Computed values

Crystal	Space group	Method	Result
MnTi4S8	C2/m	r²SCAN	mean atoms-in-molecules (AIM) basin volume for Mn 10.8 Å^3; mean atoms-in-molecules (AIM) basin volume for Ti 8.9 Å^3; mean atoms-in-molecules (AIM) basin volume for S 24.5 Å^3
PtCuAg	P3m1	r²SCAN	mean atoms-in-molecules (AIM) basin volume for Pt 17.0 Å^3; mean atoms-in-molecules (AIM) basin volume for Cu 11.8 Å^3; mean atoms-in-molecules (AIM) basin volume for Ag 15.3 Å^3
CrAs3	Im-3	r²SCAN	mean atoms-in-molecules (AIM) basin volume for Cr 11.8 Å^3; mean atoms-in-molecules (AIM) basin volume for As 23.0 Å^3
MnPd4Ag3	I4/mmm	r²SCAN	mean atoms-in-molecules (AIM) basin volume for Mn 11.3 Å^3; mean atoms-in-molecules (AIM) basin volume for Pd 16.9 Å^3; mean atoms-in-molecules (AIM) basin volume for Ag 15.8 Å^3